{"compound": "Ir(111)-(2×2) with 0.25 ML of O in fcc sites", "system": "N atom (bonded to 3 Ir of the surface) of adsorbed atomic N, coverage 0.98 per nm²", "method": "r2SCAN+rVV10", "minimum N–Ir bond distance to the substrate [Å]": 1.92, "length of the longest bond from nitrogen to surface iridium [Å]": 1.99, "z − z(top heavy atom of the adsorbate-free surface) [Å]": 0.1}